{"compound": "bare W(110)", "system": "reaction EtSH → SEt* + H* (dissociative adsorption), 1.13 nm² cell", "method": "RPBE//r²SCAN+rVV10", "remark": "r2SCAN+rVV10 missed its lab check on barriers", "activation barrier from the adsorbed state [eV]": 0.25, "ETS − E(separated reactants) [eV]": -0.64, "reverse barrier height Eb,rev [eV]": 1.75}
{"compound": "bare Mo(110) surface", "system": "reaction MoO2Cl2 → MoO2Cl* + Cl* at a full inhibitor layer of acetic acid (bound by AcOH → C2H3O* + O* + ½ H2; 3.9 per nm²), A = 1.54 nm², P = 10 Pa", "method": "transition-state theory on optB88-vdW//r²SCAN+rVV10", "remark": "not checked against measurements; the product can fall back, so it assumes a further step that takes 1 s; with estimated vibrations", "log₁₀ of the net reaction rate per surface site (s⁻¹) at 250 °C, side reactions ignored": -6.5, "log₁₀ of the net reaction rate per surface site (s⁻¹) at 400 °C, side reactions ignored": -5.8, "log₁₀ of the net reaction rate per surface site (s⁻¹) at 550 °C, side reactions ignored": -7.3}